[EAM (force field)] orthorhombic Pd-Pt compound Pd3Pt5 [Amm2, no. 38]: polycrystalline shear modulus in the Voigt-Reuss-Hill approximation = 61.07 GPa, Hill-averaged Young's modulus = 170.1 GPa, ω_max(Γ) of the simulation cell = 208.6 cm^-1, Poisson's ratio (Voigt–Reuss–Hill average) = 0.392, polycrystalline longitudinal elastic wave velocity vl = 4.378 km/s, polycrystalline transverse sound velocity = 1.844 km/s
[MACE-MPA-0 (machine-learned potential)] cubic Mg-Sc-Ni compound MgScNi4 [F-43m, no. 216]: polycrystalline shear modulus in the Voigt-Reuss-Hill approximation = 62.39 GPa, Hill-averaged Young's modulus = 161.4 GPa, second-order elastic constant C11 = 197.1 GPa, second-order elastic constant C12 = 97.08 GPa, second-order elastic constant C44 = 72.35 GPa, Poisson's ratio (Voigt–Reuss–Hill average) = 0.294
[PET-MAD-S 1.6 (machine-learned potential)] orthorhombic Zr-Mo compound Zr5Mo [Cmmm, no. 65]: polycrystalline shear modulus in the Voigt-Reuss-Hill approximation = 39.09 GPa, Hill-averaged Young's modulus = 102.8 GPa, Poisson's ratio (Voigt–Reuss–Hill average) = 0.315, polycrystalline longitudinal elastic wave velocity vl = 4.570 km/s, polycrystalline transverse sound velocity = 2.373 km/s, Debye characteristic temperature from elastic data = 282.1 K
[PET-OMat-S (machine-learned potential)] cubic Ti-Co-Cu-Sn compound TiCoCuSn [F-43m, no. 216]: polycrystalline shear modulus in the Voigt-Reuss-Hill approximation = 35.96 GPa, Hill-averaged Young's modulus = 99.77 GPa, second-order elastic constant C11 = 170.6 GPa, second-order elastic constant C12 = 135.7 GPa, second-order elastic constant C44 = 58.09 GPa, Poisson's ratio (Voigt–Reuss–Hill average) = 0.387
[Stillinger-Weber (force field)] orthorhombic Cd4SSe2Te [Pmm2, no. 25]: polycrystalline shear modulus in the Voigt-Reuss-Hill approximation = 28.55 GPa, Hill-averaged Young's modulus = 72.20 GPa, Poisson's ratio (Voigt–Reuss–Hill average) = 0.265, polycrystalline longitudinal elastic wave velocity vl = 3.988 km/s, polycrystalline transverse sound velocity = 2.256 km/s, Debye characteristic temperature from elastic data = 244.8 K
[PET-OMat-S (machine-learned potential)] monoclinic PbSi3Ge4 [Pm, no. 6]: polycrystalline shear modulus in the Voigt-Reuss-Hill approximation = 38.38 GPa, Hill-averaged Young's modulus = 94.28 GPa, Poisson's ratio (Voigt–Reuss–Hill average) = 0.228, polycrystalline longitudinal elastic wave velocity vl = 4.694 km/s, polycrystalline transverse sound velocity = 2.786 km/s, Debye characteristic temperature from elastic data = 316.6 K
[PBEsol+D3(BJ)] cubic BaRaCaSO6 [F-43m, no. 216]: polycrystalline shear modulus in the Voigt-Reuss-Hill approximation = 77.98 GPa, Hill-averaged Young's modulus = 196.7 GPa, second-order elastic constant C11 = 233.8 GPa, second-order elastic constant C12 = 88.79 GPa, second-order elastic constant C44 = 81.85 GPa
[MACE-MPA-0 (machine-learned potential)] HfNb2Ti3N6 [P312]: polycrystalline shear modulus in the Voigt-Reuss-Hill approximation = 133.5 GPa, Hill-averaged Young's modulus = 347.6 GPa, second-order elastic constant C11 = 473.3 GPa, second-order elastic constant C12 = 172.9 GPa, second-order elastic constant C13 = 196.8 GPa, second-order elastic constant C33 = 570.6 GPa
[SevenNet-l3i5 (machine-learned potential)] rhombohedral Mg2CdZnSe4 (magnesium cadmium zinc selenide) [R3m, no. 160]: polycrystalline shear modulus in the Voigt-Reuss-Hill approximation = 17.05 GPa, Hill-averaged Young's modulus = 45.56 GPa, second-order elastic constant C11 = 74.18 GPa, second-order elastic constant C12 = 34.90 GPa, second-order elastic constant C13 = 30.31 GPa, second-order elastic constant C33 = 76.84 GPa
[SevenNet-0 (machine-learned potential)] cubic Ta-Ag-Sn compound Ta6AgSn [Pm-3, no. 200] (remark: doubtful: the cell is unstable against strain in DFT): polycrystalline shear modulus in the Voigt-Reuss-Hill approximation = 51.64 GPa, Hill-averaged Young's modulus = 142.8 GPa, second-order elastic constant C11 = 266.3 GPa, second-order elastic constant C12 = 172.2 GPa, second-order elastic constant C44 = 54.97 GPa, Poisson's ratio (Voigt–Reuss–Hill average) = 0.383
[PBEsol] KTaF6 [Fm-3m]: polycrystalline shear modulus in the Voigt-Reuss-Hill approximation = 5.88 GPa, Hill-averaged Young's modulus = 15.79 GPa, second-order elastic constant C11 = 43.76 GPa, second-order elastic constant C12 = 3.23 GPa, second-order elastic constant C44 = 1.67 GPa
[PBEsol] triclinic Na2InLaIBr5 [P1, no. 1]: polycrystalline shear modulus in the Voigt-Reuss-Hill approximation = 4.37 GPa, Hill-averaged Young's modulus = 11.95 GPa, Poisson's ratio (Voigt–Reuss–Hill average) = 0.368, polycrystalline longitudinal elastic wave velocity vl = 2.307 km/s, polycrystalline transverse sound velocity = 1.056 km/s
[PBEsol] Fr2K3Cl5 [C2/m]: polycrystalline shear modulus in the Voigt-Reuss-Hill approximation = 7.24 GPa, Hill-averaged Young's modulus = 18.77 GPa, Poisson's ratio (Voigt–Reuss–Hill average) = 0.297, polycrystalline longitudinal elastic wave velocity vl = 2.706 km/s, polycrystalline transverse sound velocity = 1.455 km/s
[PBEsol] tetragonal RbAgS (rubidium silver sulfide) [P4/nmm, no. 129]: polycrystalline shear modulus in the Voigt-Reuss-Hill approximation = 14.83 GPa, Hill-averaged Young's modulus = 38.32 GPa, second-order elastic constant C11 = 58.62 GPa, second-order elastic constant C12 = 14.70 GPa, second-order elastic constant C13 = 22.02 GPa
[PET-MAD-S 1.6 (machine-learned potential)] tetragonal PbLaS2F [P4/nmm, no. 129] (remark: doubtful: the cell is unstable against strain in DFT): polycrystalline shear modulus in the Voigt-Reuss-Hill approximation = 10.49 GPa, Hill-averaged Young's modulus = 29.60 GPa, second-order elastic constant C11 = 101.8 GPa, second-order elastic constant C12 = 46.00 GPa, second-order elastic constant C13 = 34.47 GPa, second-order elastic constant C33 = 73.00 GPa
[PET-MAD-S 1.6 (machine-learned potential)] cubic LiZrRhGe (lithium zirconium rhodium germanide) [F-43m, no. 216]: polycrystalline shear modulus in the Voigt-Reuss-Hill approximation = 40.15 GPa, Hill-averaged Young's modulus = 109.1 GPa, second-order elastic constant C11 = 152.3 GPa, second-order elastic constant C12 = 117.0 GPa, second-order elastic constant C44 = 68.94 GPa, Poisson's ratio (Voigt–Reuss–Hill average) = 0.359
[PBEsol] trigonal InAl5As4Sb2 [P3m1, no. 156]: polycrystalline shear modulus in the Voigt-Reuss-Hill approximation = 29.06 GPa, Hill-averaged Young's modulus = 75.12 GPa, second-order elastic constant C11 = 99.94 GPa, second-order elastic constant C12 = 43.19 GPa, second-order elastic constant C13 = 33.52 GPa, second-order elastic constant C33 = 123.6 GPa
[PET-OMAD-S (machine-learned potential)] orthorhombic aluminum telluride (Al2Te3) [Imm2, no. 44]: polycrystalline shear modulus in the Voigt-Reuss-Hill approximation = 20.47 GPa, Hill-averaged Young's modulus = 48.71 GPa, Poisson's ratio (Voigt–Reuss–Hill average) = 0.190, polycrystalline longitudinal elastic wave velocity vl = 3.379 km/s, polycrystalline transverse sound velocity = 2.090 km/s, Debye characteristic temperature from elastic data = 218.6 K
[PBEsol] tetragonal Pb4SSe2Te [P4/mmm, no. 123]: polycrystalline shear modulus in the Voigt-Reuss-Hill approximation = 28.80 GPa, Hill-averaged Young's modulus = 72.90 GPa, second-order elastic constant C11 = 88.28 GPa, second-order elastic constant C12 = 55.30 GPa, second-order elastic constant C13 = 10.56 GPa, second-order elastic constant C33 = 137.2 GPa
[Stillinger-Weber (force field)] tetragonal Cd3ZnSe4 (cadmium zinc selenide) [P-4m2, no. 115]: polycrystalline shear modulus in the Voigt-Reuss-Hill approximation = 30.17 GPa, Hill-averaged Young's modulus = 76.81 GPa, second-order elastic constant C11 = 104.0 GPa, second-order elastic constant C12 = 28.78 GPa, second-order elastic constant C13 = 38.67 GPa, second-order elastic constant C33 = 87.37 GPa
[MACE-MPA-0 (machine-learned potential)] hexagonal MgHfAu2Si2 (magnesium hafnium gold silicide) [P-6m2, no. 187]: polycrystalline shear modulus in the Voigt-Reuss-Hill approximation = 49.71 GPa, Hill-averaged Young's modulus = 129.2 GPa, second-order elastic constant C11 = 193.6 GPa, second-order elastic constant C12 = 93.13 GPa, second-order elastic constant C13 = 72.61 GPa, second-order elastic constant C33 = 130.5 GPa
[PBEsol] rhombohedral HfSeH2 [R3m, no. 160]: polycrystalline shear modulus in the Voigt-Reuss-Hill approximation = 76.63 GPa, Hill-averaged Young's modulus = 188.2 GPa, second-order elastic constant C11 = 244.5 GPa, second-order elastic constant C12 = 66.98 GPa, second-order elastic constant C13 = 39.16 GPa, second-order elastic constant C33 = 258.9 GPa
[PBEsol] K2Ca2SbAs [P4mm]: polycrystalline shear modulus in the Voigt-Reuss-Hill approximation = 10.44 GPa, Hill-averaged Young's modulus = 26.91 GPa, second-order elastic constant C11 = 43.35 GPa, second-order elastic constant C12 = 3.75 GPa, second-order elastic constant C13 = 15.54 GPa
[PBEsol] tetragonal Sc4AlN5 (scandium aluminum nitride) [I4/m, no. 87]: polycrystalline shear modulus in the Voigt-Reuss-Hill approximation = 161.0 GPa, Hill-averaged Young's modulus = 387.5 GPa, second-order elastic constant C11 = 421.7 GPa, second-order elastic constant C12 = 120.0 GPa, second-order elastic constant C13 = 116.6 GPa